DFT results

| Compound | Case | Method | Remark | Result |
|---|---|---|---|---|
| amorphous indium gallium zinc oxide with an atomic ratio of In:Ga:Zn = 10:1:1 | O atom (bonded to 4 In at 2.20 to 2.44 Å), no defects, quench #2 | r2SCAN | such values missed their lab check; a learned potential made the glass; the sign means little, as η is near 1 | C_Q(¹⁷O) 2.63 MHz; quadrupolar asymmetry parameter ηQ 0.91 |
| amorphous InGaZnO4 | O atom (bonded to 3 In and 1 Zn; 2.73 Å from the defect) at an O vacancy (charge +2; the missing O was bonded to 2 In and 2 Zn; nearest metals Zn at 2.2 Å, In at 2.4 Å, In at 2.4 Å, Ga at 3.0 Å and Zn at 3.5 Å) | LAK on r2SCAN geometries | such values missed their lab check; a learned potential made the glass; includes a lasting rearrangement of the glass | C_Q(¹⁷O) 4.24 MHz |